Calculated properties

G0W0@ωB97X-D3(BJ)//ωB97X-D3(BJ) gives gaseous Co(CO)2(NO)(NH3) (name: amminedicarbonyl(nitrosyl)cobalt) (remark: not checked against measurements; spin-contaminated) an ionization energy of occupied level 1, counted from the highest, degenerate levels grouped of 7.4 eV, an ionization energy of occupied level 2, counted from the highest, degenerate levels grouped of 7.6 eV, an ionization energy of occupied level 3, counted from the highest, degenerate levels grouped of 8.2 eV, an ionization energy of occupied level 4, counted from the highest, degenerate levels grouped of 8.3 eV, an ionization energy of occupied level 5, counted from the highest, degenerate levels grouped of 8.6 eV and an ionization energy of occupied level 6, counted from the highest, degenerate levels grouped of 9.3 eV.
G0W0@ωB97X-D3(BJ)//ωB97X-D3(BJ) predicts that gaseous AlMe2(dmp) (name: (3-dimethylaminopropyl)dimethylaluminium) has an ionization energy of occupied level 1, counted from the highest, degenerate levels grouped of 8.8 eV.